First-principles data

crystal	system	theory	result
HfO2 with the monoclinic P21/c structure and dual cation substitution by Lu (3.12%) and Nb (3.12%)	fully relaxed Hf30LuNbO64 supercell, one special quasi-random structure	r2SCAN+rVV10	average Bader charge of Lu 2.21 e; average Bader charge of Hf 2.72 e; average Bader charge of Nb 2.88 e; average Bader charge of O -1.36 e
P42/nmc tetragonal HfO2, Lu on 12.5% of cation sites, compensating O vacancies on 3.12% of O sites	fully relaxed Hf28Lu4O62 supercell, one special quasi-random structure	r2SCAN+rVV10	average Bader charge of Lu 2.23 e; average Bader charge of Hf 2.73 e; average Bader charge of O -1.38 e
monoclinic (P21/c) Hf0.5Zr0.5O2 with Lu on 6.25% of the cation sites and compensating vacancies on 1.56% of the O sites	clamped to the polar phase's (001) plane at 0% biaxial strain, in its own lowest orientation, one quasi-random Hf15Zr15Lu2O63 cell	r2SCAN+rVV10	average Bader charge of Lu 2.20 e; average Bader charge of Hf 2.72 e; average Bader charge of Zr 2.68 e; average Bader charge of O -1.35 e
tetragonal polymorph of HfO2 (P42/nmc) with 3.12% of its cation sites taken by Lu and 3.12% by Ta	fully relaxed Hf30LuTaO64 supercell, one special quasi-random structure	r2SCAN+rVV10	average Bader charge of Lu 2.23 e; average Bader charge of Hf 2.74 e; average Bader charge of Ta 3.01 e; average Bader charge of O -1.37 e